Computed values

Ti2TaGe6 (C222) was studied in r²SCAN+SOC, where its formation energy from the elements equals -0.34 eV/atom.
the lithium barium selenide Li2BaSe2 (P-3m1) was studied in PET-OMat-S (machine-learned potential), where its formation energy from the elements equals -1.55 eV/atom.
Bi3SbS4Te2 (Cm) was studied in PBEsol+D3 (remark: doubtful: it includes the strain energy of another functional's geometry), where its formation energy from the elements equals -0.32 eV/atom.
Within DFT-PBEsol, the calcium lanthanum sulfide Ca2LaS3 (P-3m1) is found to have a formation energy from the elements of -2.20 eV/atom.
Within hybrid DFT (HSE06), intermetallic TiMo3 (Immm) is found to have a formation energy from the elements of -0.12 eV/atom.
Bi3O4Cl (P4/mmm) was studied in DFT-PBEsol, where its formation energy from the elements equals -1.33 eV/atom.
intermetallic TiNi2 (Fd-3m) was studied in DFT (LDA), where its formation energy from the elements equals -0.39 eV/atom.
intermetallic Mo8CrW (P-1) was studied in DFT (r2SCAN), where its formation energy from the elements equals 0.06 eV/atom.